We ran HSE06 ΔSCF on r2SCAN geometries on an In atom (neighbours O at 2.06, 2.06 and 2.11 Å; H at 1.73 Å; nearest metal Zn at 3.17 Å; 1.73 Å from the defect) at an O vacancy holding two H (charge 0; as two H on metals; the missing O was bonded to 4 In; nearest metals In at 2.1 Å, In at 2.2 Å, In at 2.6 Å, In at 2.6 Å and In at 3.3 Å) in amorphous phase of In-Ga-Zn-O with 4:2:3 cation stoichiometry (remark: not checked against measurements; a learned potential made the glass) and found that its indium 3d core-level binding energy minus its mean value in the film without defects is 0.03 eV.